## monoclinic HfO2 (space group P21/c), interstitial F, net spin 2 μB at charge +1 and 1 μB at charge 0, in a metastable form at charge 0
r2SCAN results
remark: the same atoms are lower as another defect; one charge would lose its carrier to a band; such energies were too low in their lab check
vertical PL energy, conduction band electron captured by the defect at q = +1: 3.45 eV